harmonic transition-state theory on r2SCAN+rVV10//rev-vdW-DF2 run on the reaction Mo(CH2CHCHCH2)2* → Mo(CH2CHCHCH2)* + CH2CHCHCH2* on Mo(110) (remark: the same calculation in rev-vdW-DF2 missed its lab check on barriers; the barrier may be too low, as DFT didn't follow the whole path; the barrier may be far too high, as the path may not begin at the reactant's lowest pose) finished: log₁₀ of the forward rate constant kf (s⁻¹) at 200 °C = 4.7, log₁₀ of the forward rate constant kf (s⁻¹) at 300 °C = 6.1, log₁₀ of the forward rate constant kf (s⁻¹) at 400 °C = 7.1, log10 of the reverse rate coefficient in s⁻¹ per surface site at 300 °C, for unit coverages of the reacting species = 4.7
harmonic transition-state theory on r2SCAN+rVV10//rev-vdW-DF2 run on reaction Ru(tmm)(CO)3* → Ru(tmm)(CO)2* + CO* on Ru(10-15) precovered with 8.9 NH per nm², 1.69 nm² cell, tmm: trimethylenemethane (remark: the same calculation in rev-vdW-DF2 missed its lab check on clean surfaces' barriers; may be too fast, as any rise to the separated fragments isn't counted) finished: log₁₀ of the forward rate constant kf (s⁻¹) at 200 °C = 11.8, log₁₀ of the forward rate constant kf (s⁻¹) at 300 °C = 12.0, log₁₀ of the forward rate constant kf (s⁻¹) at 400 °C = 12.1, base-10 logarithm of the reaction probability per incident gas molecule at 300 °C, if not blocked by the layer = 0.0
harmonic transition-state theory on RPBE//rev-vdW-DF2 run on reaction HCOOH* → HCO* + OH* on Ir(111) precovered with 1.9 hfac per nm², 1.61 nm² cell, hfac: hexafluoroacetylacetonate (remark: the reactant is unbound in this method, so this means little) finished: log₁₀ of the forward rate constant kf (s⁻¹) at 200 °C = -0.5, log₁₀ of the forward rate constant kf (s⁻¹) at 300 °C = 1.6, log₁₀ of the forward rate constant kf (s⁻¹) at 400 °C = 3.1
harmonic transition-state theory on optB88-vdW//rev-vdW-DF2 run on the reaction RhCl(CO)2* → RhCl(CO)* + CO* on Rh(211) precovered with 5.6 Al per nm², 1.07 nm² cell (remark: the same calculation in rev-vdW-DF2 missed its lab check on clean surfaces' barriers; a ligand is bound by another atom than usual; an adsorbed state may be short-lived; it may split as it lands; may be too fast, as any rise to the separated fragments isn't counted) finished: log₁₀ of the forward rate constant kf (s⁻¹) at 200 °C = 12.3, log₁₀ of the forward rate constant kf (s⁻¹) at 300 °C = 12.3, log₁₀ of the forward rate constant kf (s⁻¹) at 400 °C = 12.4